First-principles data

amorphous HfO2 with 6.7 OH per nm², Hf atom (in C6H18HfN3; bonded to 3 N, and to 2 O of the surface) of the adsorbed product of the step O-H* + Hf(NMe2)4 → O-Hf(NMe2)3* + HNMe2, coverage 0.84 per nm² / PBEsol ΔSCF on r2SCAN+rVV10 geometries (remark: its lab check passed, but had no case like this; one small patch, and a learned potential made the glass; its calibration, in a metal, may not carry over; the product may have lower forms; less sure for a transition metal in a compound) / hafnium 4f7/2 ionisation energy referred to the adsorbate-free surface's vacuum level after calibration against a single measured line 19.68 eV